## orthorhombic Sc<sub>4</sub>PdGa<sub>3</sub> in Pmm2, neutral Ga-site vacancy (site 1 of 3), 32 atoms per supercell
r2SCAN meta-GGA results
mean radial shift ⟨Δr⟩ of the defect's first neighbours (negative if inward): -0.048 Å
maximum host-atom displacement: 0.124 Å

## Ba3SnS4 in Pmm2, neutral S vacancy (next to 6 Ba), 32-atom cell
r2SCAN meta-GGA results
mean radial shift ⟨Δr⟩ of the defect's first neighbours (negative if inward): 0.141 Å
maximum host-atom displacement: 0.335 Å

## tetragonal BaPtGa<sub>3</sub> in I4mm, neutral Ga-site vacancy (4-fold site), 25 atoms per supercell
r2SCAN meta-GGA results
mean radial shift ⟨Δr⟩ of the defect's first neighbours (negative if inward): 0.165 Å
maximum host-atom displacement: 0.235 Å

## La5SnGe2 in Fmmm, neutral La vacancy (8-fold site), 32-atom cell
r2SCAN meta-GGA results
mean radial shift ⟨Δr⟩ of the defect's first neighbours (negative if inward): -0.047 Å
maximum host-atom displacement: 0.595 Å

## trigonal Cd<sub>3</sub>Hg<sub>2</sub>Zn<sub>3</sub>S<sub>8</sub> in P3m1, neutral Zn antisite on the Hg site (site 2 of 2), 48 atoms per supercell
DFT (PBEsol) results
mean radial shift ⟨Δr⟩ of the defect's first neighbours (negative if inward): -0.182 Å
maximum host-atom displacement: 0.203 Å

## rhombohedral La<sub>2</sub>MnIr<sub>3</sub> in R-3m, neutral Ir-site vacancy, 24 atoms per supercell
r2SCAN meta-GGA results
mean radial shift ⟨Δr⟩ of the defect's first neighbours (negative if inward): 0.008 Å
maximum host-atom displacement: 0.168 Å

## orthorhombic RbHg<sub>2</sub>InTe<sub>4</sub> in I222, neutral Rb-site vacancy, 32 atoms per supercell
DFT (PBEsol) results
mean radial shift ⟨Δr⟩ of the defect's first neighbours (negative if inward): -0.026 Å
maximum host-atom displacement: 0.120 Å

## orthorhombic Zn<sub>6</sub>S<sub>3</sub>Se<sub>2</sub>Te in C222, neutral Se-site vacancy, 24 atoms per supercell
HSE06 hybrid DFT results
mean radial shift ⟨Δr⟩ of the defect's first neighbours (negative if inward): -0.076 Å
maximum host-atom displacement: 0.946 Å

## monoclinic Y<sub>5</sub>S<sub>7</sub> in C2/m, neutral Y-site vacancy (site 3 of 3), 36 atoms per supercell
r2SCAN meta-GGA results
mean radial shift ⟨Δr⟩ of the defect's first neighbours (negative if inward): 0.121 Å
maximum host-atom displacement: 0.233 Å

## monoclinic Hf<sub>3</sub>NbV<sub>8</sub> in Cm, neutral vanadium-site vacancy (site 2 of 4), 36 atoms per supercell
r2SCAN meta-GGA results
mean radial shift ⟨Δr⟩ of the defect's first neighbours (negative if inward): -0.300 Å
maximum host-atom displacement: 1.673 Å

## tetragonal Ca<sub>2</sub>Pt<sub>7</sub>CuP<sub>3</sub> in I-4m2, neutral P-site vacancy (5-fold site), 26 atoms per supercell
r2SCAN meta-GGA results
remark: doubtful: the cell's symmetry or starting geometry may have kept it from a lower structure
mean radial shift ⟨Δr⟩ of the defect's first neighbours (negative if inward): -0.278 Å
maximum host-atom displacement: 0.877 Å

## tetragonal InB<sub>4</sub>PSb<sub>4</sub> in I-4, neutral Sb-site vacancy, 30 atoms per supercell
r2SCAN meta-GGA results
mean radial shift ⟨Δr⟩ of the defect's first neighbours (negative if inward): 0.008 Å
maximum host-atom displacement: 2.448 Å